First-principles data

formula; symmetry; method; remark; energy of mixing ΔE_mix (reference states: Sn₂Ge₂SeTe₃ and Sn₂Ge₂STe₃, both in space group C2/m) [meV/atom]
triclinic Sn₄Ge₄SeSTe₆; P1̄; optB88-vdW; doubtful: it includes the strain energy of another functional's geometry; 0.404